Crystal & System & Theory & Remark & Result \\
\hline
O-deficient, Gd-doped monoclinic ZrO2 (P21/c), 6.25% of cation sites holding Gd and 1.56% of O sites empty for charge neutrality & in-plane lattice fixed to the polar phase's (001) plane at -3% biaxial strain, most stable orientation of this phase, one Zr30Gd2O63 special quasirandom structure & DFT (PBEsol) & not checked against measurements; the monoclinic phase is strongly distorted & film energy relative to the polar orthorhombic phase (Pca2_1) film -20.6 meV per formula unit \\
gas-phase dissociation Hf(NMe2)3(OH) → Hf(NMe2)2(OH) + NMe2 & - & PBE0-D3(BJ)//ωB97X-D3(BJ) & not checked against measurements & BDE(0 K) 3.91 eV \\
oxygen vacancy near the a-HfO2/a-In2O3 interface & 1.0 Å into the amorphous HfO2 from interface 1, total charge 0, reaction: the O vacancy + H2 → 2 H on its cations & r2SCAN+rVV10 & one path at one site in one model; an end point may not be fully relaxed; may include a change elsewhere in the stack; more than one step, with one saddle converged; not checked against measurements & energy of the transition state with respect to the neutral site plus free H2 1.10 eV \\
a-InGaZnO (In:Ga:Zn = 1:3:6) & Zn atom (bonded to 4 O at 1.94 to 2.09 Å), no defects, quench #3 & r2SCAN with semicore states & such values missed their lab check; a learned potential made the glass & ⁶⁷Zn quadrupolar coupling constant C_Q 13.0 MHz \\